First-principles data

At the HSE06 with spin-orbit coupling where it matters, at 300 K level, ilmenite-type ZnTiO3 (R-3) (carriers: electrons) shows a density-of-states mass of the electrons in HSE06 of 12.05 mₑ.

At the HSE06 with spin-orbit coupling where it matters, at 300 K level, ZnSi3P2 (I-4m2) shows a density-of-states mass of the electrons in HSE06 of 0.36 mₑ.

According to HSE, PtSnTe2Cl2 (R-3m) has a density-of-states mass of the electrons in HSE06 of 2.12 mₑ, a complexity factor of the electrons in HSE06 of 9.6, an electron mass in HSE06, in the lightest direction of 0.37 mₑ, an electron mass in HSE06, in the heaviest direction of 1.08 mₑ, a least vertical distance from the electrons' band to the next, near its edge, in HSE06 of 0.60 eV and an assured complexity factor of the electrons in HSE06 of 6.4.

At the HSE06 with spin-orbit coupling where it matters, at 300 K level, LiBaP (P63/mmc) shows a density-of-states mass of the electrons in HSE06 of 1.27 mₑ.

At the HSE06 with spin-orbit coupling where it matters, at 300 K level, AlSi4C4N (Pmc21) shows a density-of-states mass of the electrons in HSE06 of 0.77 mₑ.

At the HSE06 with spin-orbit coupling where it matters, at 300 K level, In₂SeS₂ (R-3m) shows a density-of-states mass of the electrons in HSE06 of 0.57 mₑ.

At the HSE06 with spin-orbit coupling where it matters, at 300 K level, MoSeS (P-3m1) shows a density-of-states mass of the electrons in HSE06 of 2.23 mₑ.

At the HSE06 with spin-orbit coupling where it matters, at 300 K level, TiNiSi (F-43m) shows a density-of-states mass of the electrons in HSE06 of 1.78 mₑ.

At the HSE06 with spin-orbit coupling where it matters, at 300 K level, ordered In₀.₅Ga₀.₅F₃ (R-3) shows a density-of-states mass of the electrons in HSE06 of 0.51 mₑ.

At the HSE06 with spin-orbit coupling where it matters, at 300 K level, Be₃Sn₂P₄Se (P1) shows a density-of-states mass of the electrons in HSE06 of 0.87 mₑ.

According to HSE06 with spin-orbit coupling where it matters, at 300 K, Pb2CdS3 (P-3m1) (carriers: both) has a density-of-states mass of the electrons in HSE06 of 0.80 mₑ and a density-of-states mass of the holes in HSE06 of 0.43 mₑ.

According to HSE06 with spin-orbit coupling where it matters, at 300 K, TmGaF6 (Fm-3m) (remark: without spin-orbit coupling) has a density-of-states mass of the electrons in HSE06 of 0.57 mₑ.

At the HSE06 with spin-orbit coupling where it matters, at 300 K level, GaSi₄As (P6₃mc) shows a density-of-states mass of the electrons in HSE06 of 1.57 mₑ.

According to HSE06 with spin-orbit coupling where it matters, at 300 K, In₂Se₃ (Cm) (carriers: both) has a density-of-states mass of the electrons in HSE06 of 1.14 mₑ and a density-of-states mass of the holes in HSE06 of 2.48 mₑ.

At the HSE06 with spin-orbit coupling where it matters, at 300 K level, InSiPS (P63mc) shows a density-of-states mass of the electrons in HSE06 of 3.02 mₑ.

At the HSE06 with spin-orbit coupling where it matters, at 300 K level, GeICl (Pnma) (carriers: electrons) shows a density-of-states mass of the electrons in HSE06 of 1.73 mₑ.

According to HSE06 with spin-orbit coupling where it matters, at 300 K, KPt₂S₃ (R-3m) has a density-of-states mass of the electrons in HSE06 of 1.14 mₑ.

At the HSE06 with spin-orbit coupling where it matters, at 300 K level, HfSn2S4 (Pnma) (carriers: electrons) shows a density-of-states mass of the electrons in HSE06 of 2.38 mₑ.

At the HSE06 with spin-orbit coupling where it matters, at 300 K level, Sc₂CO (R-3m) shows a density-of-states mass of the electrons in HSE06 of 0.73 mₑ.

At the HSE06 with spin-orbit coupling where it matters, at 300 K level, HgI2Cl (P1) shows a density-of-states mass of the electrons in HSE06 of 1.50 mₑ.

At the HSE06 with spin-orbit coupling where it matters, at 300 K level, Sr₃Lu₄O₉ (R32) shows a density-of-states mass of the electrons in HSE06 of 0.46 mₑ.

At the HSE06 with spin-orbit coupling where it matters, at 300 K level, YIn₁₁N₁₂ (Cm) (carriers: electrons) shows a density-of-states mass of the electrons in HSE06 of 0.11 mₑ.

According to HSE06 with spin-orbit coupling where it matters, at 300 K, ZrSe₂S (P2₁/m) (carriers: both) has a density-of-states mass of the electrons in HSE06 of 0.82 mₑ and a density-of-states mass of the holes in HSE06 of 3.42 mₑ.

At the HSE06 with spin-orbit coupling where it matters, at 300 K level, HfSeS (P3m1) shows a density-of-states mass of the electrons in HSE06 of 2.15 mₑ.

According to HSE06 with spin-orbit coupling where it matters, at 300 K, OsAs₄ (P2₁/c) (carriers: electrons) has a density-of-states mass of the electrons in HSE06 of 0.35 mₑ.

According to HSE06 with spin-orbit coupling where it matters, at 300 K, Zr₂NbTe₇ (I4/mmm) (carriers: electrons) has a density-of-states mass of the electrons in HSE06 of 1.03 mₑ.

At the HSE06 with spin-orbit coupling where it matters, at 300 K level, γ-GeTe (Pnma) (carriers: electrons) shows a density-of-states mass of the electrons in HSE06 of 0.53 mₑ.

At the HSE06 with spin-orbit coupling where it matters, at 300 K level, GaSiTe (R-3m) shows a density-of-states mass of the electrons in HSE06 of 0.88 mₑ.

At the HSE06 with spin-orbit coupling where it matters, at 300 K level, CuGaSi2As4 (I-4) shows a density-of-states mass of the electrons in HSE06 of 0.28 mₑ.

According to HSE06 with spin-orbit coupling where it matters, at 300 K, ordered Rb₀.₅Na₀.₅NbSe₂ (R3m) has a density-of-states mass of the electrons in HSE06 of 3.33 mₑ.

At the HSE level, ZnO (P4₂/mnm) shows a density-of-states mass of the electrons in HSE06 of 0.27 mₑ, a complexity factor of the electrons in HSE06 of 1, an electron mass in HSE06, in the lightest direction of 0.26 mₑ, an electron mass in HSE06, in the heaviest direction of 0.28 mₑ, an assured complexity factor of the electrons in HSE06 of 1 and an assured density-of-states mass of the electrons in HSE06 of 0.27 mₑ.

At the HSE06 with spin-orbit coupling where it matters, at 300 K level, Ga₅AsN₆ (Cmc2₁) (carriers: electrons) shows a density-of-states mass of the electrons in HSE06 of 1.85 mₑ.